{"formula": "Mg at the Cu/TaN coincidence phase boundary, (111) plane of Cu against the N-terminated (0001) plane of WC-type TaN", "case": "on the most open Cu position, 1 solute per 0.66 nm², 4:3 surface-cell ratio, 30° in-plane rotation, TaN under -0.6% and -0.6% strain", "xc": "r2SCAN meta-GGA", "remark": "not checked against measurements; an idealized interface, with no sites tried inside the TaN", "energy change on moving the solute from a substitutional site in bulk Cu to the segregation site [eV]": -0.04}